Within TASK, tetragonal LiNaAl2Se4 [I-42m] is found to have a mean electron mass of 0.30 m_e.

Within EV93, B2 CsBr (-1.6% (110) biaxial strain) is found to have a mean electron mass of 0.36 m_e.